compound  system  theory  remark  result
Sc at the (10-12)[1-210] symmetric tilt grain boundary in hcp Ru  one solute atom per 0.69 nm²  RPBE  the same calculation in r2SCAN missed its lab check  E_seg,min (from a bulk Ru substitutional site, negative if bound) -0.82 eV
W at the Ru(0001)/N-terminated wurtzite AlN(000-1) coincidence interface  one solute atom per 0.76 nm², matched at 4:3 surface cells, rotated by 30°, AlN strained by 0.5% and 0.5%  GGA-PBEsol  not checked against measurements; an idealized interface, with no sites tried inside the AlN  E_seg,min (from a bulk Ru substitutional site, negative if bound) -0.57 eV
cobalt at the coincidence-lattice interface between Ru(0001) and the O-terminated (0001) face of α-quartz SiO2  one solute atom per 0.82 nm², matched at 13:4 surface cells, rotated by 13.9°, SiO2 strained by -0.9% and -0.9%  GGA-PBEsol  not checked against measurements; an idealized interface, with no sites tried inside the SiO2  E_seg,min (from a bulk Ru substitutional site, negative if bound) -0.42 eV
tungsten at the coincidence-lattice interface of ruthenium (0001) with the nitrogen-terminated (111) face of TiN  substituting on the most compressed Ru site, one solute atom per 1.01 nm², matched at 16:13 surface cells, rotated by 13.9°, TiN strained by 0.3% and 0.3%  r²SCAN  not checked against measurements; an idealized interface, with no sites tried inside the TiN  ΔE_seg (bulk Ru substitutional reference, negative = exothermic segregation) -0.87 eV
Mo solute at the coincidence interface between Ru(0001) and Ti(0001)  one solute atom per 1.01 nm², matched at 16:13 surface cells, rotated by 13.9°, Ti strained by 2.2% and 2.2%  r²SCAN  not checked against measurements; an idealized interface, with no sites tried inside the Ti  E_seg,min (from a bulk Ru substitutional site, negative if bound) -0.12 eV
Mo solute at the Ru(0001)∥BLG coincidence-lattice interface  one solute atom per 0.82 nm², matched at 13:16 surface cells, rotated by 13.9°, graphene strained by -1% and -1%  RPBE+D4  not checked against measurements; an idealized interface, with no sites tried inside the graphene  E_seg,min (from a bulk Ru substitutional site, negative if bound) -0.35 eV
P at the coincidence interface of Ru(0001) with Ta-terminated WC-type TaN(0001)  one solute atom per 1.01 nm², matched at 16:13 surface cells, rotated by 13.9°, TaN strained by 2.2% and 2.2%  RPBE  not checked against measurements; an idealized interface, with no sites tried inside the TaN  E_seg,min (from a bulk Ru substitutional site, negative if bound) -1.40 eV